Within r2SCAN meta-GGA, Ca3Pd4Zn2 (#12) is found to have a width of the photon-energy range with hyperbolic dispersion of 0.00 eV and a mean ε2 over 800–2500 nm (interband only, no Drude term) of 28.

Cs2LaGdS4 (P-3m1) was studied in r2SCAN+rVV10, where its convex hull distance ΔE_hull equals 9 meV per atom, its crystal binding energy relative to isolated atoms equals 4.96 eV atom⁻¹ and its density equals 4.66 g cm⁻³.